Sn3SiS8, neutral Si-on-Sn antisite (site 1 of 2) in a sheet, 24-atom cell | DFT-PBEsol | ionisation energy: 6.6 eV
(11-20)-oriented hexagonal HfMg surface (P-6m2), t_film = 7.6 Å | DFT-PBE | WF: 3.5 eV